{"compound": "D022 NbAl3", "system": "iron at the niobium position, 1/9 substitution", "method": "DFT-PBEsol", "cell parameter a [Å]": 3.819, "c [Å]": 8.495, "mean dopant-site bond length (CN = 12) [Å]": 2.772, "change in average atomic volume [%]": -1.072}